Computed values

Crystal  Space group  System  Functional  Remark  Result
reaction Ta(N(CH3)2)5(g) + 4 SiH2I2(g) → TaSi2(s) + 2 SiI4(g) + 5 HCN(g) + 13/2 H2(g) + 5 CH4(g)  -  -  r2SCAN+rVV10//rev-vdW-DF2  this method missed its lab check, putting depositions too far uphill  electronic energy of reaction 6.59 eV; ΔG at 200 °C with each gas at 1 bar -3.47 eV; ΔG at 300 °C with each gas at 1 bar -5.27 eV; ΔG at 400 °C with each gas at 1 bar -7.07 eV
gaseous SiEt2Cl  -  name: chlorodiethylsilicon  ωB97M-V without VV10//ωB97X-D3(BJ)  not checked against measurements  isotropic static electronic polarizability 14.2 Å³
non-crystalline In–Ga–Zn oxide with [In]:[Ga]:[Zn] = 2:2:1  -  In atom (bonded to 6 O; 3.94 Å from the defect) at interstitial H (charge -1; as H on metal; nearest metals Zn at 1.9 Å, In at 1.9 Å, In at 2.1 Å, In at 3.2 Å and In at 3.3 Å)  r²SCAN  not checked against measurements; a learned potential made the glass; usually not the lowest form at this charge; without the cell's charged background, about 0.2 eV higher per unit of positive charge; with the core hole its sign may differ  initial-state In 1s core-level shift (CLS) from the mean In binding energy in the defect-free film -0.09 eV; ΔE_B(In 1s, initial state) with respect to the same site in the defect-free cell -0.11 eV
gas-phase reaction Ru(EtCp)Et(CO)2 → Ru(EtCp)(CO)2 + Et  -  -  a collision-limit estimate on ωB97M(2)//PBE0-D3(BJ)  not checked against measurements  log10(k∞,max/s⁻¹) at 200 °C -5.4; log10(k∞,max/s⁻¹) at 300 °C -0.9; log10(k∞,max/s⁻¹) at 400 °C 2.3
bare AlN(10-10)  -  F atom (in F4W; bonded to W, and to Al of the surface; one of 2 alike) of reacted WF6 (split into F4W (on Al and N) and 2 × F (on Al)), coverage 1.08 per nm²  HSE06 ΔSCF on r2SCAN+rVV10 geometries  its lab check passed, but had no case like this; other products may be lower  F 1s XPS peak position on a binding-energy scale zeroed at the adsorbate-free surface's vacuum level and calibrated with one measured line 690.50 eV
Pca2_1 Hf0.5Zr0.5O2:(Y,Ge) with 6.25% Y and 3.12% Ge on the cation sublattice and 1.56% charge-compensating V_O on the O sublattice  -  stress-free, one quasi-random Zr15Hf14Y2GeO63 cell, uniform polarization reversal through the tetragonal structure  LDA  the same calculation in r2SCAN+rVV10 missed its lab check; real films switch at far lower fields  forward intrinsic coercive field (maximum-slope estimate from the switching path) 10.0 MV/cm; intrinsic coercive field for backward switching, from the steepest slope of the energy path 7.0 MV/cm
non-crystalline In–Ga–Zn oxide with [In]:[Ga]:[Zn] = 10:1:1  -  Ga atom (neighbours O at 1.78, 1.80 and 1.86 Å; nearest metal Zn at 3.01 Å; 1.8 Å from the defect) at an O vacancy (charge +1; the missing O was bonded to 2 Ga and 1 Zn; nearest metals Ga at 1.8 Å, Ga at 1.9 Å, Zn at 2.1 Å, Ga at 3.2 Å and In at 3.5 Å)  HSE06 on r2SCAN geometries  a learned potential made the glass; it may ionize in a larger cell; this form is never the stable one in HSE06  atomic s spin population ρ_s in the PAW sphere 0.033 electrons; atomic p spin population (PAW sphere) 0.051 electrons; l = 2 spin population in the atom's PAW augmentation sphere 0.012 electrons
an isolated pair of neutral La and Pt atoms  -  lowest electronic state found, classical scattering by the repulsive part of the potential, La striking Pt at rest, by laboratory energy  scalar-relativistic r2SCAN  not checked against measurements  nuclear stopping cross section per target atom at a projectile energy of 171 eV 454 eV Å²; nuclear stopping cross section per target atom at a projectile energy of 514 eV 937 eV Å²; nuclear stopping cross section per target atom at a projectile energy of 1712 eV 1880 eV Å²; nuclear stopping cross section per target atom at a projectile energy of 5136 eV 3190 eV Å²
the reaction Hf(N(CH3)2)2(NH2)* → Hf(N(CH3)2)2* + NH2* on Hf/N-terminated HfN(100)  -  -  RPBE//rev-vdW-DF2  this method puts whole depositions too far uphill; the program warned about an electronic state  ΔE_r (each adsorbed species calculated separately) 0.22 eV
CH3N(C)CH2CNCH* dissociation to CH3N(C)CH2CNC* + H* at the (111) surface of nickel  -  -  harmonic transition-state theory on rev-vdW-DF2  this method missed its lab check on barriers  log10(k_f/s⁻¹) at 200 °C 8.8; log10(k_f/s⁻¹) at 300 °C 9.5; log10(k_f/s⁻¹) at 400 °C 10.1; 300 °C reverse rate constant per site at unit coverages, log10(k/s⁻¹) 7.1
A-type La2O3  -  nickel interstitial defect  r²SCAN  -  nearest-neighbor Ni-O distance (charge state +4) 1.99 angstrom; nearest-neighbor Ni-O distance (charge state +3) 1.78 angstrom; nearest-neighbor Ni-O distance (charge state +2) 2.20 angstrom; nearest-neighbor Ni-O distance (charge state +1) 1.91 angstrom; nearest-neighbor Ni-O distance (charge state 0) 1.78 angstrom; nearest-neighbor Ni-O distance (charge state -2) 2.20 angstrom
two-atom system of uncharged Co and Cs in free space  -  lowest electronic state found, relative to the separate atoms  scalar-relativistic CCSD(T)  not checked against measurements; less sure, as one determinant describes the pair poorly  potential energy of interaction with the atoms 1.8 Å apart 4.257 eV; potential energy of interaction with the atoms 2 Å apart 1.638 eV
CHC/Ir(211)  -  1.09 nm² cell  rev-vdW-DF2  at best metastable in rev-vdW-DF2  φ (coverage 10.1 nm⁻²) 3.72 eV; layer-averaged Bader charge of the adsorbates at a surface density of 10.1 nm⁻² -0.43 e
O2 on Co/Si-terminated CoSi2(110)  -  -  rev-vdW-DF2  this method missed its lab check on binding energies  harmonic ΔG_ads at 200 °C, 10 Pa -1.88 eV; harmonic ΔG_ads at 300 °C, 10 Pa -1.64 eV; harmonic ΔG_ads at 400 °C, 10 Pa -1.40 eV
gas-phase dissociation SiH3(Me-amd)⁺ (rearranged) → SiH3 + Me-amd⁺ (rearranged)  -  Me-amd: N,N'-dimethylacetamidinato  ωB97M-V//ωB97X-D3(BJ)  not checked against measurements  0 K dissociation energy 4.86 eV
gaseous Si(NEt2)⁻  -  triplet, anion of: (diethylamido)silicon  ωB97M-V//ωB97X-D3(BJ)  the singlet is spin-contaminated, so the true gap may differ much; a ground state's spin is unsure; more diffuse functions might bind the anion more  relative electronic energy of the singlet (triplet = 0) 0.02 eV
the reaction SiH3SiH2* → SiH3* + SiH2* on Si-terminated C49-TiSi2(021) (axes a < c < b)  -  -  r2SCAN+rVV10//rev-vdW-DF2  the same calculation in rev-vdW-DF2 missed its lab check  activation barrier relative to the adsorbed reactant 0.50 eV
insertion SiCl(CH3)3(g) + SiH2(g) → CH3Si(CH3)2SiH2Cl(g)  -  -  transition-state theory with Eckart tunneling on PBE0-D3(BJ)//ωB97X-D3(BJ)  the same calculation in ωB97M-V missed its lab check on rates; overstated, as the saddle lies below the reactants; may be far slower at low pressure  log10 of the high-pressure-limit rate constant (cm³ molecule⁻¹ s⁻¹) at 100 °C -10.6; log10 of the high-pressure-limit rate constant (cm³ molecule⁻¹ s⁻¹) at 200 °C -11.3; log10 of the high-pressure-limit rate constant (cm³ molecule⁻¹ s⁻¹) at 300 °C -11.8; log10 of the high-pressure-limit rate constant (cm³ molecule⁻¹ s⁻¹) at 400 °C -12.1
clean (110) surface of RuAl  -  Cl atom (bonded to Al and 2 Ru of the surface) of reacted BCl3 (split into BCl2 (on Ru) and Cl (on Al and Ru)), coverage 1.00 per nm²  PBEsol ΔSCF on r2SCAN+rVV10 geometries  its lab check passed, but had no case like this; other products may be lower  Cl 2p3/2 BE (vs. E_F, one-point calibration to experiment) 198.98 eV
one F atom replacing one O atom in amorphous In-Ga-Zn oxide (In:Ga:Zn atomic ratio 1:1:4)  -  at an O site originally bonded to Ga at 1.84 Å, Ga at 1.88 Å, Zn at 2.02 Å, Zn at 2.25 Å  DD-PBE0  a learned potential made the glass; not checked against measurements; one site in one model; includes a lasting rearrangement of the glass  (-1/+1) level's depth below the conduction band minimum -0.51 eV
amorphous Ta2O5 with 4.7 OH per nm²  -  MoF6 adsorbed, 1.27 nm² cell  HSE06-D3(BJ)//r2SCAN+rVV10  not checked against measurements; includes a surface proton's move; one patch of a glass that a learned potential made; the slab has a lower form  molecular adsorption energy (negative if bound) -1.58 eV
Al7GaN8  Cm  nickel on the gallium site, an ordered alloy  HSE  this method missed its lab check on levels  zero-phonon energy for electron capture at a centre of charge 0 3.07 eV; structural relaxation energy after a defect of charge 0 captures an electron 0.64 eV; ⟨ħω⟩ (e⁻ capture, initial q = 0) 87 meV; lower bound on the Huang–Rhys factor S for electron capture in charge state 0 7.3; classical nonradiative multiphonon (NMP) barrier for electron capture in charge state 0 2.31 eV; photoluminescence peak energy for radiative recombination of a conduction-band electron with the defect in charge state 0 2.43 eV
layered hexagonal (held flat) AlN with Gd on 8.33% of the cation sites  -  clamped to the wurtzite phase's (0001) plane at -2% biaxial strain, one quasi-random Al44Gd4N48 cell  r²SCAN  not checked against measurements  cell parameter a 3.109 angstrom; unit-cell dimension along the c axis 4.810 angstrom
solid Al(C4H11N)(Me)Cl2 (C4H11N has SMILES CC(C)(C)N)  -  molecular crystal, space group P212121, 4 formula units per primitive cell  rev-vdW-DF2  -  density 1.307 g/cm3; shortest lattice parameter 6.171 angstrom; intermediate lattice parameter 10.151 angstrom; largest unit cell dimension 15.097 angstrom; lowest non-acoustic phonon frequency at the Gamma point 23 cm-1